First-principles data

With r²SCAN+rVV10, we obtain for a C atom (in C2H5O; bonded to 3 H and C) of reacted Si(OEt)4 (split into C6H15O3Si (on O) and C2H5O (on Si)) on dried amorphous SiO2, with strained, exposed Si and 1.4 free OH per nm² (coverage 0.69 per nm²) (remark: one small patch, and a learned potential made the glass; the surface is metastable, as it has a lower form; other products may be lower) a C-H bond distance of 1.09 angstrom, a bond length d(C-C) of 1.51 angstrom and a height along the surface normal, measured from the adsorbate-free slab's topmost heavy atom of 1.0 angstrom.